DFT results

| crystal | space group | method | result |
|---|---|---|---|
| hexagonal ScRuSi(11-21) | - | PET-MAD | energy of the N2 dissociation transition state, optimised and evaluated with a machine-learned interatomic potential -0.04 eV; E_ads(N2, molecular) (MLIP energies and geometries) -1.01 eV; machine-learned force field (MLFF) energy of side-by-side N2 dissociation products at MLFF-optimized geometries -2.08 eV |
| Rb2SnI2Cl2 | I4/mmm | r²SCAN+rVV10 | cell volume per atom 39.2 Å³ per atom |